Calculations on Pt3Hg (space group Pm-3m) with PBEsol yield an energy of formation of 0.04 eV/atom.
With PBE, we obtain for the (010) facet of ordered ZnS0.5Se0.5 (space group Pmc21) (6.8 Å film) a surface energy of 0.29 J/m2.
Calculations on face-centered cubic Au with PBE+D4 yield a density of states within about 0.2 eV of the Fermi level of 0.284 states/eV per atom and a mean Fermi velocity of 13.45 10⁵ m/s.
Calculations on neutral antisite Bi on the Se sublattice (site 6 of 6) in BiSb3Se6 (space group Cm) (30-atom cell) with PBE+D3(BJ) yield a mean outward shift of the defect site's first shell of neighbours of 0.066 Å and a largest shift of a host atom of 0.131 Å.
With HSE06, we obtain for Sn incorporated on the As sublattice in ordered In0.5Ga0.5As0.5Sb0.5 (space group R3m) (14.3% Sn) a calculated gap between filled and empty levels of 0.000 eV, a net spin moment of the cell of 3 μB and a largest spin moment on one atom of 0.189 μB.
Calculations on As incorporated on the Te sublattice (next to 3 Bi and 3 Sb) in a sheet of GeBiSbTe4 (25% As) with r2SCAN (remark: doubtful) yield a work function of 5.27 eV.
With PBEsol, we obtain for Hf3P2S3 (space group P-62m) a density of states within about 0.4 eV of the Fermi level of 0.187 states/eV per atom and a highest zone-centre vibration of the computed cell of 403.0 cm⁻¹.
Calculations on Zn incorporated on the Al sublattice (next to 2 As and 2 P) in ordered Al0.5In0.25Ga0.25P0.75As0.25 (space group Cm) (1 in 12) with PBE+D4 (remark: doubtful: it includes the strain energy of another functional's geometry) yield a substitution energy of 1.26 eV.
With r2SCAN, we obtain for BaSe2 (space group C2/c) (remark: doubtful) a static permittivity of 10.8.
Calculations on a neutral S self-interstitial in ordered WS0.25Se1.75 (space group P3m1) (36-atom cell) with HSE06@PBE yield a calculated widest gap near the Fermi level of 0.881 eV and a calculated gap between filled and empty levels of 0.881 eV.
Calculations on a film, in (11-20) orientation, of titanium sulfide (TiS) (about 11 Å thick, with Se for the outermost S) with PW91 yield a density of states within about 0.2 eV of the Fermi level of 0.548 states/eV per atom, a spin polarisation near the Fermi level of 15.36 % and a largest spin moment on one atom of 0.776 μB.
With r2SCAN, we obtain for tungsten titanium oxide (WTi3O8) (space group C222) (remark: doubtful: it includes the strain energy of another functional's geometry) an energy of formation of -2.95 eV/atom.